Simulation summary

compound; case; method; remark; result
In2O3 (Ia-3) doped on In sites at an atomic ratio Ce/(Ce + In) = 6.25% (1.9×10²¹ cm⁻³); uncharged dopants in a regular array, each next to 6 oxygen atoms, r2SCAN lattice as before doping, point symmetry 2 at the dopant, SOC ignored; HSE06 on r2SCAN geometries; "not checked against measurements; another form is close in energy, and other methods may prefer it; dopant states pin the Fermi level, so the carrier count is an estimate"; height of the Fermi level above the conduction band bottom 0.603 eV
β-phase Ga2O3 (C2/m) doped on Ga sites to Ta/(Ta + Ga) = 2.5 at.% (9.5×10²⁰ Ta atoms/cm³); ordered array of neutral impurities, 6 nearest-neighbor O, pure host's r2SCAN lattice, local symmetry Cs, spin-orbit coupling neglected; TASK on r2SCAN geometries; not checked against measurements; height of the Fermi level above the conduction band bottom 0.945 eV
silicon-doped AlAs (F-43m) with a dopant concentration of 3.4×10²⁰ atoms/cm³ (1.56% of the aluminum replaced); non-SOC calculation, ordered array of neutral impurities, host at its undoped r2SCAN lattice constants; LAK on r2SCAN geometries; not checked against measurements; penetration of the Fermi level into the conduction band of the impurity-free host with as many electrons in a uniform positive background 0.198 eV
P-4m2 GaAlAs2 doped with 1.4×10²¹ cm⁻³ S (6.25% of the As sites); ordered alloy, periodic dopants in charge state q = 0, undoped lattice parameters from r2SCAN, w/o SOC; LAK on r2SCAN geometries; "not checked against measurements; the sampled k-points may miss some valleys"; penetration of the Fermi level into the conduction band of the impurity-free host with as many electrons in a uniform positive background 0.496 eV
silicon-doped InSb (F-43m) with a dopant concentration of 4.5×10²⁰ atoms/cm³ (3.12% of the indium replaced); without spin-orbit coupling, r2SCAN+rVV10 cell size and shape kept as before doping, periodically spaced neutral dopants; TASK on r2SCAN geometries; "not checked against measurements; the sampled k-points may miss some valleys"; penetration of the Fermi level into the conduction band of the impurity-free host with as many electrons in a uniform positive background 0.991 eV
BP (F-43m) with Se on 1.56% of the P sites (6.7×10²⁰ cm⁻³); periodic array of neutral dopants, at the undoped r2SCAN lattice, no spin-orbit coupling; LAK on r2SCAN geometries; not checked against measurements; height of the Fermi level above the conduction band bottom 0.181 eV
GaAlAs2 (P-4m2) with Si on 3.12% of the Al sites (3.4×10²⁰ cm⁻³); ordered alloy, periodic array of neutral dopants, at the undoped r2SCAN lattice, no spin-orbit coupling; r2SCAN; not checked against measurements; "Fermi level relative to the conduction band minimum in the rigid-band model of the undoped host with the same number of electrons 0.357 eV; density of states at the Fermi energy for a rigid-band model of the pristine host with equal electron density 3.3e+21 per eV per cm³"
sulfur-doped BP (F-43m) with a dopant concentration of 6.7×10²⁰ atoms/cm³ (1.56% of the phosphorus replaced); non-SOC calculation, ordered array of neutral impurities, host at its undoped r2SCAN lattice constants; r2SCAN; not checked against measurements; "Fermi level relative to the conduction band minimum in the rigid-band model of the undoped host with the same number of electrons 0.193 eV; density of states at the Fermi energy for a rigid-band model of the pristine host with equal electron density 5.2e+21 per eV per cm³"
heavily tellurium-doped BAs (F-43m, 2.3×10²¹ dopant atoms/cm³ on 6.25% of the arsenic sites); non-SOC calculation, ordered array of neutral impurities, host at its undoped r2SCAN lattice constants; TASK on r2SCAN geometries; not checked against measurements; "Fermi level relative to the conduction band minimum in the rigid-band model of the undoped host with the same number of electrons 0.464 eV; density of states at the Fermi energy for a rigid-band model of the pristine host with equal electron density 8.9e+21 per eV per cm³"
heavily selenium-doped BAs (F-43m, 2.3×10²¹ dopant atoms/cm³ on 6.25% of the arsenic sites); non-SOC calculation, ordered array of neutral impurities, host at its undoped r2SCAN lattice constants; TASK on r2SCAN geometries; not checked against measurements; height of the Fermi level above the conduction band bottom 0.443 eV
chlorine-doped TiO2 in the anatase (I41/amd) structure (Cl on 3.12% of O sites, 1.8×10²¹ Cl atoms per cm³); neutral dopant array, unrelaxed cell (undoped r2SCAN lattice), site symmetry m, SOC off; HSE06 on r2SCAN geometries; "not checked against measurements; the Fermi level is uncertain"; height of the Fermi level above the conduction band bottom 0.516 eV
GaAs (F-43m) with Hf on 3.12% of the Ga sites (6.9×10²⁰ cm⁻³); periodic array of neutral dopants, at the undoped r2SCAN lattice, no spin-orbit coupling; r2SCAN; "not checked against measurements; the band is ill-defined, so it's taken as rigid; the sampled k-points may miss some valleys; dopant states pin the Fermi level, so the carrier count is an estimate"; height of the Fermi level above the conduction band bottom 0.370 eV
cubic BN (F-43m) doped with Si on 6.25% of the B sites (5.3×10²¹ cm⁻³); non-SOC calculation, ordered array of neutral impurities, host at its undoped r2SCAN lattice constants; r2SCAN; not checked against measurements; "Fermi level relative to the conduction band minimum in the rigid-band model of the undoped host with the same number of electrons 1.126 eV; density of states at the Fermi energy for a rigid-band model of the pristine host with equal electron density 8e+21 per eV per cm³"
α-Ga2O3 (R-3c) with Hf on 3.12% of the Ga sites (1.3×10²¹ cm⁻³); periodic array of neutral dopants, at the undoped r2SCAN lattice, no spin-orbit coupling; LAK on r2SCAN geometries; not checked against measurements; "Fermi level relative to the conduction band minimum in the rigid-band model of the undoped host with the same number of electrons 1.258 eV; density of states at the Fermi energy for a rigid-band model of the pristine host with equal electron density 2e+21 per eV per cm³"
As-doped SnO2 (P42/mnm, 2.08% of Sn sites substituted, 5.7×10²⁰ cm⁻³); non-SOC calculation, ordered array of neutral impurities, host at its undoped r2SCAN lattice constants; r2SCAN; not checked against measurements; penetration of the Fermi level into the conduction band of the impurity-free host with as many electrons in a uniform positive background 0.900 eV
cubic ZnS (F-43m) with Al on 3.12% of the Zn sites (8.0×10²⁰ cm⁻³); periodic array of neutral dopants, at the undoped r2SCAN lattice, no spin-orbit coupling; LAK on r2SCAN geometries; not checked against measurements; "Fermi level relative to the conduction band minimum in the rigid-band model of the undoped host with the same number of electrons 0.923 eV; density of states at the Fermi energy for a rigid-band model of the pristine host with equal electron density 3.3e+21 per eV per cm³"
cubic SrTiO3 (Pm-3m) with a 3.7% La fraction on the Sr sublattice (6.2×10²⁰ cm⁻³); non-SOC calculation, ordered array of neutral impurities, host at its undoped r2SCAN lattice constants; r2SCAN; "not checked against measurements; forms that distort the whole host were lower"; height of the Fermi level above the conduction band bottom 0.111 eV
rutile-phase GeO2 (space group P42/mnm) with 2.08% of the O atoms replaced by F (1.5×10²¹ cm⁻³); non-SOC calculation, ordered array of neutral impurities, host at its undoped r2SCAN lattice constants; r2SCAN; not checked against measurements; height of the Fermi level above the conduction band bottom 1.261 eV
anatase TiO2 (I41/amd) with W on 6.25% of the Ti sites (1.8×10²¹ cm⁻³); periodic array of neutral dopants, at the undoped r2SCAN lattice, no spin-orbit coupling; TASK on r2SCAN geometries; not checked against measurements; "Fermi level relative to the conduction band minimum in the rigid-band model of the undoped host with the same number of electrons 0.592 eV; density of states at the Fermi energy for a rigid-band model of the pristine host with equal electron density 1.5e+22 per eV per cm³"
Si3Ge:P (host space group P-4m2, [P] = 3.8×10²⁰ cm⁻³, 1.04% of Si sites); ordered-alloy host, neutral dopant superlattice, 4 Si nearest neighbors, lattice fixed at the undoped r2SCAN value, -42m site, without SOC; HSE06 on r2SCAN geometries; "not checked against measurements; another form is close in energy, and other methods may prefer it; the sampled k-points may miss some valleys"; penetration of the Fermi level into the conduction band of the impurity-free host with as many electrons in a uniform positive background 0.301 eV
chlorine-doped CdTe (F-43m) with a dopant concentration of 4.5×10²⁰ atoms/cm³ (3.12% of the tellurium replaced); without spin-orbit coupling, r2SCAN+rVV10 cell size and shape kept as before doping, periodically spaced neutral dopants; HSE06 on r2SCAN geometries; not checked against measurements; "Fermi level relative to the conduction band minimum in the rigid-band model of the undoped host with the same number of electrons 1.035 eV; density of states at the Fermi energy for a rigid-band model of the pristine host with equal electron density 1.6e+21 per eV per cm³"
InSb (F-43m) with Te on 6.25% of the Sb sites (9.0×10²⁰ cm⁻³); periodic array of neutral dopants, at the undoped r2SCAN+rVV10 lattice, no spin-orbit coupling; TASK on r2SCAN geometries; "not checked against measurements; the sampled k-points may miss some valleys"; height of the Fermi level above the conduction band bottom 1.124 eV
cubic SrTiO3 (Pm-3m) with a 1.23% Cl fraction on the O sublattice (6.2×10²⁰ cm⁻³); non-SOC calculation, ordered array of neutral impurities, host at its undoped r2SCAN lattice constants; LAK on r2SCAN geometries; "not checked against measurements; forms that distort the whole host were lower"; "Fermi level relative to the conduction band minimum in the rigid-band model of the undoped host with the same number of electrons 0.108 eV; density of states at the Fermi energy for a rigid-band model of the pristine host with equal electron density 9.5e+21 per eV per cm³"
cubic In2O3 (space group Ia-3) in which Br replaces 2.08% of the O atoms (9.5×10²⁰ cm⁻³); non-SOC calculation, ordered array of neutral impurities, host at its undoped r2SCAN lattice constants; HSE06 on r2SCAN geometries; not checked against measurements; penetration of the Fermi level into the conduction band of the impurity-free host with as many electrons in a uniform positive background 1.230 eV
cubic ZnS (F-43m) with a 3.12% Br fraction on the S sublattice (8.0×10²⁰ cm⁻³); non-SOC calculation, ordered array of neutral impurities, host at its undoped r2SCAN lattice constants; TASK on r2SCAN geometries; "not checked against measurements; the Fermi level is uncertain; the sampled k-points may miss some valleys"; height of the Fermi level above the conduction band bottom 0.851 eV
P6₃mc phase of InN with 1.39% of its indium atoms replaced by germanium (4.5×10²⁰ cm⁻³); non-SOC calculation, ordered array of neutral impurities, host at its undoped r2SCAN lattice constants; r2SCAN; not checked against measurements; penetration of the Fermi level into the conduction band of the impurity-free host with as many electrons in a uniform positive background 1.255 eV
tellurium-doped InSb (F-43m) with a dopant concentration of 2.3×10²⁰ atoms/cm³ (1.56% of the antimony replaced); without spin-orbit coupling, r2SCAN+rVV10 cell size and shape kept as before doping, periodically spaced neutral dopants; r2SCAN; "not checked against measurements; the sampled k-points may miss some valleys"; height of the Fermi level above the conduction band bottom 0.845 eV
anatase TiO2 (I41/amd) containing 9.1×10²⁰ cm⁻³ substitutional F on O sites (1.56% site fraction); non-SOC calculation, ordered array of neutral impurities, host at its undoped r2SCAN lattice constants; LAK on r2SCAN geometries; not checked against measurements; penetration of the Fermi level into the conduction band of the impurity-free host with as many electrons in a uniform positive background 0.308 eV
Zn2SnO4 (P4122) with 25% Sb substitution for Sn (3.1×10²¹ cm⁻³); non-SOC calculation, ordered array of neutral impurities, host at its undoped r2SCAN lattice constants; r2SCAN; not checked against measurements; height of the Fermi level above the conduction band bottom 1.784 eV
ZnTe (F-43m) with I on 6.25% of the Te sites (1.1×10²¹ cm⁻³); periodic array of neutral dopants, at the undoped r2SCAN+rVV10 lattice, no spin-orbit coupling; LAK on r2SCAN geometries; "not checked against measurements; the sampled k-points may miss some valleys"; height of the Fermi level above the conduction band bottom 0.594 eV
tin-doped BP (F-43m) with a dopant concentration of 6.7×10²⁰ atoms/cm³ (1.56% of the boron replaced); non-SOC calculation, ordered array of neutral impurities, host at its undoped r2SCAN lattice constants; TASK on r2SCAN geometries; not checked against measurements; penetration of the Fermi level into the conduction band of the impurity-free host with as many electrons in a uniform positive background 0.199 eV
heavily aluminum-doped ZnTe (F-43m, 1.1×10²¹ dopant atoms/cm³ on 6.25% of the zinc sites); without spin-orbit coupling, r2SCAN+rVV10 cell size and shape kept as before doping, periodically spaced neutral dopants; TASK on r2SCAN geometries; "not checked against measurements; the sampled k-points may miss some valleys"; penetration of the Fermi level into the conduction band of the impurity-free host with as many electrons in a uniform positive background 0.592 eV